Computed values

1. monoclinic SiSe (C2/m): r2SCANh atomic volume 27.6 Å³ per atom